First-principles data

PBEsol run on ScRhPd2 (space group P4/mmm) finished: elastic constant C13 = 149.3 GPa, elastic constant C33 = 252.0 GPa, elastic constant C44 = 104.8 GPa, Poisson's ratio (Hill average) = 0.314, longitudinal speed of sound in a polycrystal = 5.348 km/s, transverse speed of sound in a polycrystal = 2.783 km/s
r2SCAN run on AuGaSe2 (space group P4_2/m) finished: elastic constant C13 = 6.52 GPa, elastic constant C33 = 50.72 GPa, elastic constant C44 = 4.97 GPa, Poisson's ratio (Hill average) = 0.245, longitudinal speed of sound in a polycrystal = 1.791 km/s, transverse speed of sound in a polycrystal = 1.041 km/s
LDA run on Cs3RbSe2 (space group P-4m2) finished: elastic constant C13 = 12.61 GPa, elastic constant C33 = 27.61 GPa, elastic constant C44 = 2.61 GPa, Poisson's ratio (Hill average) = 0.388, longitudinal speed of sound in a polycrystal = 2.409 km/s, transverse speed of sound in a polycrystal = 1.032 km/s
PBEsol run on Cs2MnI5Br (space group I4mm) finished: elastic constant C13 = 9.02 GPa, elastic constant C33 = 16.81 GPa, elastic constant C44 = 7.68 GPa, largest spin moment on one atom = 3.161 μB, Poisson's ratio (Hill average) = 0.282, longitudinal speed of sound in a polycrystal = 1.946 km/s